Simulation summary

hydroxylated α-cristobalite SiO2(101) with 4.9 single silanols per nm², reaction Ge-O-H* + Hf(NMe2)4 → Ge-O-Hf(NMe2)3* + HNMe2 (next cycle's ligand exchange; following O-H* + GeCl4 → O-GeCl3* + HCl and then O-GeCl3* + H2O → O-GeCl2(OH)* + HCl and then O-GeCl2(OH)* + H2O → O-GeCl(OH)2* + HCl and then O-GeCl(OH)2* + H2O → O-Ge(OH)3* + HCl; the grafted Ge is bonded to one O of the surface), 1.63 nm² surface cell
functional: r2SCAN+rVV10
remark: not checked against measurements; includes a rearrangement after desorption; other bonds change too
desorption energy of the gaseous product: 0.01 eV